First-principles data

1. Ge₅Si₃C₂(100) surface [Imm2], 7.2 Å thick: mBEEF density of states within about 0.2 eV of the Fermi level 0.255 states/eV per atom